DFT results

hybrid DFT (HSE06) run on RuPtAl2 (Fmm2) finished: DOS near EF (about ±0.4 eV) = 0.161 states/eV per atom
HISS run on Fe6PtPdNi2 (P4mm), -4.5% biaxial strain in the (001) plane, other dimensions held finished: calculated VBM–CBM gap = 0.00 eV
DFT (r2SCAN) run on Na₂InBiCl₆ (R3, No. 146) finished: atomic volume = 28.8 Å³ per atom
MACE-MPA-0 (machine-learned potential) run on Hf₂Pt₂Co₂ZnGa (P4̄m2, No. 115), at 4.5 GPa finished: atomic volume = 14.8 Å³ per atom
hybrid DFT (HSE06) run on Na₂ZnSnSe₄ (I4̄2m, No. 121), I-42m order with 33% unlike pairs finished: ρ_calc = 4.745 g/cm^3, avg. NN distance rNN = 2.677 Å, lattice parameter a = 7.635 Å, c-axis length = 19.66 Å
MACE-MPA-0+D3(BJ) (machine-learned potential) run on CuV₂O₆ (copper metavanadate) (P1̄, No. 2), +1% uniaxial strain along [001] finished: atomic volume = 12.4 Å³ per atom
DFT (r2SCAN) run on MgZn₃S₂Se₂ (Cmm2, No. 35) finished: atomic volume = 21.8 Å³ per atom
hybrid DFT (HSE06) run on RuRhCo4 (C2/m) finished: calculated VBM–CBM gap = 0.00 eV
r2SCAN+D3(BJ) run on Ti₄S₅Te₃ (Pm, No. 6) finished: atomic volume = 22.3 Å³ per atom
hybrid DFT (HSE06) run on Mn2Fe2PdNi3 (C2/m) finished: DOS near EF (about ±0.4 eV) = 0.345 states/eV per atom, spin polarization near EF = -5.99 %, maximum site-projected spin moment = 4.090 μB
vdW-DF2 run on Sr6IrO (P-31m), -0.8% uniaxial strain along [0001] finished: DOS near EF (about ±0.2 eV) = 0.596 states/eV per atom, elastic strain energy = 0.398 meV per atom, axial stress under uniaxial loading (tensile positive) = -0.442 GPa
DFT-PBEsol run on In₃ScO₆ (R3̄, No. 148), +3.6% shear strain between [11-20] and [0001] finished: average electron effective mass = 0.25 m₀
PBEsol+SOC run on MoVSeTe3 (P3m1) finished: calculated VBM–CBM gap = 0.00 eV
rev-vdW-DF2 run on H₃CdSBr₃ (P1, No. 1) finished: ρ_calc = 3.511 g/cm^3, avg. NN distance rNN = 1.935 Å, lattice parameter a = 4.525 Å, unit-cell edge length b = 6.180 Å, c-axis length = 6.570 Å, mean bond length between the Br site and its 2 nearest neighbours = 2.472 Å
DFT-PBEsol run on V₃Zn (Pm3̄m, No. 221), spins ferromagnetic (remark: doubtful) finished: magnetic moment = 0.13 μB/atom
WC run on Au4B (R-3m) finished: DOS near EF (about ±0.2 eV) = 0.342 states/eV per atom